Simulation summary

| Crystal | Space group | Theory | Theoretical energy gap [eV] |
|---|---|---|---|
| Pb₃Cd₂S₅ | I4/mmm | HSE | 1.17 |